First-principles data

Crystal & Case & Theory & Remark & Result \\
\hline
InGaZnO$_4$ (amorphous, low density, 4.75 g/cm³) & O atom (bonded to 2 Ga and 1 Zn at 1.89 to 1.96 Å), melt-quench model no. 5, without defects & LAK on r2SCAN geometries & such values missed their lab check; a learned potential made the glass & NQCC C_Q for ¹⁷O 3.07 MHz \\
W impurity in the Σ19 (116)[1-10] symmetric tilt boundary of bcc molybdenum & solute concentration per unit boundary area: 1.63 nm⁻² & GGA-PBEsol & the same calculation in r2SCAN missed its lab check; the solute's site lies off the boundary plane & ΔE$_{seg}$ of the lowest-energy segregation site vs. the most stable bulk Mo site (negative = favourable) 0.00 eV \\
NiAs-type IrSn & (0001) single crystal, in-plane transport perpendicular to [11-20], fully diffuse surface scattering (p = 0) & r2SCAN + a Boltzmann size-effect model & not checked against measurements; its bulk resistivity comes from a calculation that missed its lab check & electrical resistivity as a 5 nm thin film at 295 K 18.9 micro-ohm cm; electrical resistivity as a 10 nm thin film at 295 K 13.3 micro-ohm cm; electrical resistivity as a 20 nm thin film at 295 K 10.4 micro-ohm cm \\
Si-I & substitutional selenium dopant paired with a substitutional tin dopant, charge 0, atom: Se with 3 Si at 2.53 Å and 1 Sn at 2.70 Å, part of the defect & r2SCAN ΔSCF & such values missed their lab check, which had only other elements; one k-point can split like atoms by about 0.3 eV; less sure, as charge may have moved towards the hole & Se 3d core-level shift with respect to Se_Si in the 0 charge state -0.14 eV; core-hole screening contribution to the Se 3d binding-energy shift with respect to substitutional Se_Si with charge 0 -0.01 eV \\
polar orthorhombic (Pca21) HfO$_2$ with Al on 3.12% of the cation sites and Ta on 3.12% of the cation sites & stress-free, one Hf$_{30}$AlTaO$_{64}$ SQS, homogeneous ferroelectric reversal along the tetragonal-mediated path & r2SCAN+rVV10 & the tetragonal structure is distorted & mean displacement of the anion sublattice relative to the cation sublattice 0.547 Å; path-averaged Z* per anion -1.95 e \\
reaction Ru(tmm)(CO)3* → Ru(CH2C(CH)CH2)(CO)3* + H* on Ru(10-11) & tmm: trimethylenemethane & rev-vdW-DF2 & this method missed its lab check & intrinsic activation energy of the surface step, from the adsorbed reactant 0.55 eV; transition-state energy relative to the gas-phase reactant -3.75 eV \\
adsorbed Ir cluster of size n = 2 on Ir(111) & most favorable adsorption geometry found, cluster unreacted with the surface & RPBE & the same calculation in r2SCAN+rVV10 missed its lab check & E$_b$/n relative to isolated adatoms (positive = attractive) 0.34 eV; E$_{detach}$ (one atom to an isolated adatom) 0.67 eV; per-atom energy with the bulk metal as zero 1.47 eV; E$_{bind}$ per atom, free-atom reference (positive = stable) 5.06 eV \\
cubic GaP & phosphorus-site vacancy, charge +2, spin 1/2, about C3v symmetry, nucleus: Ga with 3 P at 2.31 Å, with the most spin, mean of 3 alike & HSE & this charge is never the stable one & net spin within the atom's Voronoi cell 0.179 electrons; s-projected spin magnetization within the atom's PAW sphere 0.006 electrons; p contribution to the site's PAW-sphere spin magnetisation 0.073 electrons; integrated d spin density inside the atomic PAW sphere 0.002 electrons \\
amorphous In-Ga-Zn oxide (In:Ga:Zn = 1:3:6) & Ga atom (neighbours O at 1.84, 1.85 and 1.86 Å; nearest metal Zn at 2.62 Å; 3.08 Å from the defect) with the most spin in its sphere at an O vacancy holding one H (charge 0; as H on metal; the missing O was bonded to 2 Ga and 2 Zn; nearest metals Zn at 1.8 Å, Zn at 2.2 Å, Ga at 2.7 Å, Ga at 3.1 Å and Ga at 3.4 Å) & r²SCAN & a learned potential made the glass; this form is never the stable one in HSE06 & s-projected atomic spin population (PAW sphere) 0.111 electrons; p spin population ρ$_p$ inside the atom's PAW sphere 0.100 electrons; on-site d spin population (PAW sphere) 0.010 electrons \\
amorphous mixed oxide of indium, gallium and zinc in the atomic proportions 1:2:1 & O atom (bonded to 1 In, 1 Ga and 1 Zn at 1.83 to 2.05 Å), melt-quench model no. 2, without defects & r²SCAN & such values missed their lab check; a learned potential made the glass & NQCC C_Q for ¹⁷O 4.28 MHz; electric-field-gradient (EFG) asymmetry η 0.45 \\
reaction 2 NiCp2(g) + SiH4(g) → Ni2Si(s) + 4 CpH(g) & - & ωB97M(2) with measured sublimation enthalpies and rev-vdW-DF2's formation energy of the solid & the same calculation in ωB97M-V missed its lab check & enthalpy of reaction at 298 K -1.46 eV \\
unsupported (001) nanosheet comprising 2 cationic layers of orthorhombic Pca21-Hf$_{0.5}$Zr$_{0.5}$O$_2$ & 1 × (F⁻ adsorbate on the positive side, substitutional F at an O site on the negative side) per 26 Å² cell, Hf and Zr occupying alternate planes, polar along c & one-shot HSE06 on r2SCAN+rVV10 orbitals and geometries & not checked against measurements; it may have no barrier to the lower form; only metastable; the k-mesh can miss a band edge & ionisation potential at the positive polar surface 8.41 eV; ionisation energy I of the surface with negative bound charge 8.38 eV; electron affinity E$_{vac}$ − E$_C$ on the side with positive bound polarization charge 2.97 eV; depth of the conduction band minimum below the vacuum level of the negative polar face 2.93 eV; computed E$_g$ (counting any surface states) 5.5 eV \\